DFT results

We ran DFT (PBEsol) on a (100) film of MgAg2Cu (about 10 Å thick ({110} on the underlying tetragonal axes), with Pd for the outermost Ag) and found that its work function is 4.21 eV.